{"formula": "YAgSn", "sg": "P6_3mc, no. 186", "xc": "r²SCAN", "magnetization M [μB per atom]": 0.0}
{"formula": "Sn2NBr", "sg": "C2/c, no. 15", "xc": "optB86b-vdW", "magnetization M [μB per atom]": 0.0}
{"formula": "ZnF2", "sg": "Pa-3, no. 205", "xc": "r²SCAN", "magnetization M [μB per atom]": 0.0}
{"formula": "Nb5Sb4", "sg": "I4/m, no. 87", "xc": "vdW-DF3-opt2", "magnetization M [μB per atom]": 0.0}
{"formula": "PbSnS2", "sg": "Pmc2_1, no. 26", "xc": "r2SCAN+rVV10", "magnetization M [μB per atom]": 0.0}
{"formula": "LiCuP", "sg": "P4/nmm", "xc": "GGA-PBEsol", "magnetization M [μB per atom]": 0.0}
{"formula": "Li2IBr", "sg": "I-42d, no. 122", "xc": "r²SCAN", "magnetization M [μB per atom]": 0.0}
{"formula": "BaIn2P", "sg": "P4/nmm, no. 129", "xc": "r²SCAN", "magnetization M [μB per atom]": 0.0}
{"formula": "WSiSe4", "sg": "Pca2_1, no. 29", "xc": "r2SCAN+rVV10", "magnetization M [μB per atom]": 0.0}
{"formula": "CsPbBiS3", "sg": "P2_1/m, no. 11", "xc": "r2SCAN+rVV10", "magnetization M [μB per atom]": 0.0}
{"formula": "YNiAsH", "sg": "P3m1, no. 156", "xc": "r²SCAN", "magnetization M [μB per atom]": 0.0}
{"formula": "NaNbN2", "sg": "R-3m, no. 166", "xc": "HSE", "magnetization M [μB per atom]": 0.0}
{"formula": "NaVMoO6", "sg": "P2_1/m, no. 11", "xc": "r²SCAN", "magnetization M [μB per atom]": 0.0}
{"formula": "Nb2Al", "sg": "P-3m1", "xc": "r2SCANh", "magnetization M [μB per atom]": 0.0}
{"formula": "Y2NPo", "sg": "R-3m, no. 166", "xc": "r2SCAN+rVV10", "remark": "the magnetic order is undecided", "magnetization M [μB per atom]": 0.1}
{"formula": "CsCuC2", "sg": "P4_2/mmc, no. 131", "xc": "r2SCAN+rVV10", "magnetization M [μB per atom]": 0.0}